Computed values

DFT-r2SCAN gives Hf2FePt9 (space group P4/mmm) a nearest-neighbour Fe–Pt distance of 2.76 angstrom, a shortest Pt–Pt distance of 2.76 angstrom and a nearest-neighbour Hf–Pt distance of 2.80 angstrom.